First-principles data

1. In2Se2S in P61: HSE06 volume 29 Å³/atom
2. Tb-Dy-Pd compound TbDy2Pd in Pnma: r2SCAN volume 28 Å³/atom
3. Y-Pd-Au compound Y2Pd5Au5 in C2/m: r2SCAN electron-phonon resistivity at 300 K 12 μΩ·cm
4. yttrium zirconium oxide Y2ZrO5 in Pnma: HSEsol volume 11 Å³/atom
5. Y2O2(O2) in P-3m1, temperature: 600, bands: hse06, doping: 21: r²SCAN's bands fitted to HSE06's (with spin-orbit coupling) HSE06+SOC band gap of the bands used (negative for band overlap) 4.77 eV
6. Nb-Mo compound NbMo6 in R-3m, (11-26) slab: r2SCAN surface energy per unit area 3.3 J/m^2
7. barium boride BaB6 in Pm-3m: r2SCAN ΔEf -0.5 eV/atom; vs experiment: formation enthalpy -79.6 kcal/mol (298 K)
8. indium telluride In7Te10 in R32, temperature: 300, grain: 50: Boltzmann equation in PET-OMat, on a structure that the potential relaxed and DFT didn't average κL at 300 K (MLIP, BTE) 0.64 W m⁻¹ K⁻¹, MLIP-BTE lattice thermal conductivity κL in the best-conducting direction at 300 K 0.91 W m⁻¹ K⁻¹, lowest principal lattice thermal conductivity (LTC) at 300 K from a phonon BTE calculation with a machine learning potential (MLP) 0.50 W m⁻¹ K⁻¹, κL anisotropy (max/min) at 300 K from the phonon BTE with an ML potential 1.83, mean lattice contribution to the thermal conductivity at 300 K with all elements monoisotopic (Boltzmann equation, machine-learnt potential) 0.64 W m⁻¹ K⁻¹, MLIP-BTE average phonon linewidth normalized by frequency at 300 K 2.10 %